Within LDA + Kubo-Greenwood on PBEsol geometries, randomly placed Cu atoms on Ta sites in Ta [Im-3m] (6.0 per 100 lattice sites, atoms at rest, averaged over directions) is found to have a ρ_res of 26.7 μΩ·cm and a residual resistivity per unit defect concentration of 4.5 μΩ cm per % of sites.
Randomly placed Zr atoms on Si sites in NiSi [Pnma] (3.1 per 100 lattice sites, or 6% of the Si sites, atoms at rest, averaged over directions) was studied in PBEsol + Kubo-Greenwood (remark: many defects may have changed form on relaxing), where its ρ_res equals 76.9 μΩ·cm and its residual resistivity per unit defect concentration equals 25 μΩ cm per % of sites.
A random distribution of F on the Al sublattice of Al [Fm-3m, cubic] (2.9 per 100 lattice sites, atoms at rest, averaged over directions) was studied in PBEsol + Kubo-Greenwood (remark: many defects may have changed form on relaxing), where its ρ_res equals 8.8 μΩ·cm and its residual resistivity per unit defect concentration equals 3.1 μΩ cm per % of sites.
Randomly placed Ni atoms on Cu sites in Cu [Fm-3m] (25.0 per 100 lattice sites, atoms at rest, averaged over directions) was studied in LDA + Kubo-Greenwood on PBEsol geometries, where its ρ_res equals 14.3 μΩ·cm and its residual resistivity per unit defect concentration equals 0.57 μΩ cm per % of sites.
A random distribution of Zn on the Mo sublattice of Mo [Im-3m, cubic] (3.0 per 100 lattice sites, atoms at rest, averaged over directions) was studied in r2SCAN + Kubo-Greenwood on PBEsol geometries, where its ρ_res equals 18.7 μΩ·cm and its residual resistivity per unit defect concentration equals 6.2 μΩ cm per % of sites.
Within LDA + Kubo-Greenwood on PBEsol geometries, randomly placed Sb atoms on Al sites in CuAl2 [I4/mcm] (2.9 per 100 lattice sites, or 4% of the Al sites, atoms at rest, averaged over directions) is found to have a ρ_res of 5.4 μΩ·cm and a residual resistivity per unit defect concentration of 1.9 μΩ cm per % of sites.